{"formula": "Na2OsVO6", "sg": "C2/m", "xc": "HSE", "formation energy [eV/atom]": -1.71}
{"formula": "Bi3 Pd3 Y1", "sg": "Cm", "xc": "r²SCAN+rVV10", "average volume per atom [A^3/atom]": 23.6}
{"formula": "P3 Si1 Y5", "sg": "R3m", "xc": "HSE", "calculated energy gap [eV]": 0.00}
{"formula": "(310)-oriented Cu2 F6 K1 surface", "sg": "Ima2", "xc": "r²SCAN+rVV10", "surface energy σ [J/m²]": 0.60}